DFT results

crystal  space group  system  theory  remark  surface energy [J/m2]
BaSr3HfSnO7S(100)  C2/m, no. 12  -  DFT (r2SCAN)  -  1.10
Li3Ta8Os3Ir5Sn5Ge3  Pmm2  (010) surface  DFT (r2SCAN)  may be polar  2.27
Zr6CN3  R3  (10-14) surface  DFT (r2SCAN)  -  2.20
AuReN2(10-10)  P-6m2, no. 187  -  DFT (r2SCAN)  -  2.19